Simulation summary

crystal, symmetry, system, functional, remark, result
C₅₀H₆₀N₄S₂, P1̄, P = 4 GPa, HSE06+D3(BJ), doubtful: the cell isn't fully relaxed, calculated band-gap energy 1.23 eV
HfAgSi2, P4/nmm, -, HISS, "doubtful: the k-mesh, or the interpolation on it, may be too coarse", DOS within ~0.2 eV of EF 0.360 states/eV per atom